Formula & Space group & Functional & Shear modulus [GPa] & Young's modulus [GPa] & expt. \\
\hline
Cs3BP2 & #15 & DFT-r2SCAN & 7 & 18 & - \\
PbSnTeSe & #160 & r2SCAN+rVV10 & 26 & 66 & - \\
Hg3BeTe4 & #215 & DFT-r2SCAN & 18 & 47 & - \\
Mg3Te2Se & #9 & r2SCAN+rVV10 & 14 & 39 & - \\
Hf2NbAl & P4/mmm & DFT-r2SCAN & 47 & 124 & - \\
Fe5Ge2B & #140 & DFT-r2SCAN & 66 & 170 & - \\
Ca3Hg & Pnma & DFT-r2SCAN & 11 & 28 & - \\
Y3PdO & Pnma & DFT-r2SCAN & 40 & 105 & - \\
Zr5Ge3 & #193 & DFT-r2SCAN & 80 & 200 & - \\
BaNi2F6 & #62 & DFT-r2SCAN & 29 & 77 & - \\
Ca3Rh4Sn4 & #217 & DFT-r2SCAN & 26 & 71 & - \\
LaYO2(O2) & #8 & DFT-r2SCAN & 57 & 152 & - \\
Ba2V3O9 & #4 & r2SCAN+U & 31 & 77 & - \\
Ti4CoSb2 & #140 & r2SCAN+rVV10 & 67 & 163 & - \\
In5Se8 & #216 & r2SCAN+rVV10 & 9 & 24 & - \\
Ca3Ge2O7 & #36 & DFT-r2SCAN & 88 & 224 & - \\
Pt8Au & #71 & r2SCAN+rVV10 & 61 & 169 & - \\
HgF & #139 & r2SCAN+D4 & 17 & 45 & - \\
Ba2SiSe4 & #11 & DFT-r2SCAN & 15 & 38 & - \\
Cu6TaNbSe8 & #115 & DFT-r2SCAN & 25 & 61 & - \\
LaHf3N4 & #166 & DFT-r2SCAN & 154.8 & 377 & - \\
CeTh3O8 & #166 & DFT-r2SCAN & 89 & 233 & - \\
orthorhombic VIr & - & DFT-PBEsol & 128 & 336 & - \\
Ti6N & #162 & DFT-r2SCAN & 78 & 197 & - \\
Sr2Mo3O8 & #186 & r2SCAN+U & 34 & 93 & - \\
CaGeO3 & #148 & DFT-r2SCAN & 71 & 185 & CaGeO3 (perovskite, Pnma): shear modulus 109 GPa (isotropic aggregate) \\
Fe2Al & P-3m1 & DFT-r2SCAN & 83 & 211 & - \\
MnPd7Ge2 & #139 & DFT-r2SCAN & 51 & 139 & - \\
MgTi2O2(PO4)2 & #14 & r2SCAN+U & 63 & 159 & - \\
monoclinic V2O3 & - & r2SCAN+U & 98 & 255 & V2O3 (α-Al2O3 type (trigonal), R-3c): shear modulus 81.2 GPa (single crystal, 298 K, Hill average, ultrasonic pulse) \\
Ag2ZnIn2S5 & #8 & r2SCAN+rVV10 & 17 & 47 & - \\
VO(AsO4) & #9 & DFT-r2SCAN & 37 & 90 & - \\